an N vacancy near the interface of Al2SiO5 on GaN(0001), 1.5 Å into the GaN from interface 1, the Ga face, (0001), of GaN against Al2SiO5, at a site bonded to 4 Ga by HSE (remark: one site in one model; a charge may be bound only by the small cell; this method missed its lab check) -> 69Ga isotropic hyperfine interaction at the main spin-bearing atom, charge state -2 1932.7 MHz
stibnite diantimony trisulfide, Au interstitial defect, with the pure elements as reservoirs by r2SCAN+rVV10 with HSE06 band edges (remark: a lower state may be missing; not checked against measurements) -> formation energy (E_F = E_g/2) 0.84 eV, most stable charge state with the Fermi level at midgap 1 e
beta-Si3N4 (10-10) (clean surface), surface N atom (bonded to 2 Si, and to W of the adsorbate; level with the adsorbate-free surface's top heavy atom; one of 2 alike) beside reacted WF6 (split into F4W (on N) and 2 × F (on Si)), coverage 0.76 per nm² by r2SCAN ΔSCF on r2SCAN+rVV10 geometries (remark: its lab check passed, but had no case like this; other products may be lower) -> initial-state N 1s chemical shift referenced to the substrate signal -0.22 eV
amorphous In-Ga-Zn-O (In:Ga:Zn = 3:2:1), O atom (bonded to 1 In and 2 Ga at 1.90 to 2.07 Å), defect-free, quenched sample 3 by r2SCAN with semicore states (remark: such values missed their lab check; a learned potential made the glass) -> ¹⁷O quadrupolar coupling constant C_Q 4.16 MHz
c-boron monoarsenide, Ni replacing B, net spin 2 μB at charge -1 and 1 μB at charge -2 by r²SCAN -> ΔQ (-1/-2) 1.72 amu^½ Å, largest shift in atomic position between the relaxed -1 and -2 charge states 0.11 Å
aqueous oxidation of the Si-Si bond of SiH(OH)-SiH2 in the ring SiH(OH)(SiH2)5 (a cluster model of amorphous silicon) by HO2⁻, 3 further explicit waters, etchant at 1 mol/L, multistep oxidation by LC-ωPBE-D3(BJ)/SMD//B3LYP-D4 (remark: this method missed its lab check) -> Gibbs free energy of the reactant complex relative to the separated reactants at 25 °C -9.2 kJ mol⁻¹, G(TS1) − G(separated reactants) for Si–O formation at 25 °C 25.5 kJ mol⁻¹, relative Gibbs energy of the intermediate adduct (25 °C, separated reactants taken as zero) 14.4 kJ mol⁻¹, free energy of the second transition state (Si–O bond forming, Si–Si and O–O bonds breaking, hydrogen transfer) with respect to the isolated reactants at 25 °C 44.8 kJ mol⁻¹, Gibbs free energy of the product complex relative to the separated reactants at 25 °C -517.1 kJ mol⁻¹
4H-SiC (P63mc), Be on Si's site next to Mg on Si's site, 4H polytype, charge 0, spin 1, on the hexagonal site of Si and the hexagonal site of Si, about C1 symmetry, nucleus: Mg with 4 C at 2.13 to 2.16 Å, part of the defect, 2.13 Å from the atom with the most spin by PBEsol on HSE06 geometries (remark: may be spin-contaminated) -> ²⁵Mg quadrupolar coupling constant C_Q -1.95 MHz, atomic spin population (Voronoi partitioning) 0.083 electrons
O dangling bond (backed by three Hf) with added H near the interface of amorphous HfO2 on monolayer WS2, 1.9 Å into the amorphous HfO2 from interface 1 by HISS (remark: one site in one model; a lower structure may be missing; not checked against measurements) -> energy released on binding a free H atom, with the defect in charge state 0 both before and after 5.16 eV, E_b (>0 bound, free H atom reference) with E_F at the VBM of ML WS2 4.67 eV, E_bind (free H atom reference, >0 = bound), E_F at midgap of single-layer WS2 3.59 eV, H binding energy vs. the free atom, positive when bound, E_F at the 1L-WS2 CBM 2.52 eV